elemental silicon in Fd-3m, slip by 1/6[11-2] on (111), glide set, electron-doped to 2×10²⁰ e⁻/cm³ / r2SCAN meta-GGA / slip vector length: 2.223 Å
carborundum in P6_3mc, slip by 1/3[1-100] on (0001), glide set of the 6H polytype, with 2×10²⁰ conduction electrons per cubic centimetre / r2SCAN meta-GGA / slip vector length: 1.777 Å